DFT results

DFT (LDA) gives monoclinic PtNi6 (C2/m) (no spin) an energy relative to the ferromagnetic start of 29.04 meV per Ni atom.